Calculated properties

Formula & Space group & Case & Functional & Result \\
\hline
CdCs$_{2}$F$_{6}$Na & Fm-3m & biaxially strained by +3.6% in the (001) plane, cell otherwise fixed & PBEsol & density of states within about 0.2 eV of the Fermi level 0.882 states/eV per atom; energy relative to the unstrained cell 10.61 meV/atom; mean in-plane stress, positive in tension 2.381 GPa \\
Al$_{4}$Ni$_{5}$Ti & P4/mmm & at the lattice parameters of ScNi$_{5}$Al$_{4}$ & LDA & density of states within about 0.2 eV of the Fermi level 0.693 states/eV per atom \\